{"compound": "pyrite-type osmium disulfide", "space_group": "Pa-3, #205", "method": "r²SCAN", "net moment [μB/atom]": 0.00}
{"compound": "Sr2La2Mg2TaSbO12", "space_group": "R3", "method": "HSE", "calculated band gap [eV]": 5.86}
{"compound": "thallium(I) pyrophosphate (Tl₄P₂O₇)", "space_group": "P-3m1, #164", "method": "HSE", "calculated least direct gap [eV]": 3.91, "calculated band gap with spin-orbit coupling [eV]": 3.49}
{"compound": "W8C7", "space_group": "P-6m2", "system": "interstitial H", "method": "r²SCAN", "binding energy of one added H atom [eV]": -0.03, "volume that one added H atom takes up [Å³]": 0.6, "change of the cell's net moment with one H atom added [μB]": 0.00}
{"compound": "ScZrCoNi2ZnSb3", "space_group": "P3m1", "method": "r2SCAN+rVV10", "density [g/cm³]": 7.59, "energy above competing phases [meV/atom]": 48, "cohesive energy [eV/atom]": 4.52, "states at Fermi level [per eV per atom]": 0.26}
{"compound": "ordered Ga₁.₅Al₀.₅O₃", "space_group": "Pna2₁, #33", "method": "r2SCAN+rVV10, averaged at 300 K", "mean hole mass [mₑ]": 4.79}
{"compound": "Sr₃Sb₂O", "space_group": "P-62m, #189", "method": "HSE", "calculated least direct gap [eV]": 0.97}
{"compound": "Pd₄Pt₄Bi", "space_group": "I4/mmm, #139", "method": "r2SCAN+rVV10", "energy of formation [eV/atom]": -0.11}